Calculated properties

an O vacancy with added H and F near the interface of amorphous SiO2 on amorphous InGaZnO4, 1.6 Å into the amorphous SiO2 from interface 1
functional: HSE06 hybrid DFT
remark: one site in one model; shallow levels aren't counted; includes a wider rearrangement of the stack
stable charge across the gap of amorphous InGaZnO4: 2 e

an O vacancy with added H and F near the interface of amorphous Al2O3 on amorphous InGaZnO4, 5.1 Å into the amorphous Al2O3 from interface 1
functional: HSE06 hybrid DFT
remark: one site in one model; shallow levels aren't counted
stable charge across the gap of amorphous InGaZnO4: 2 e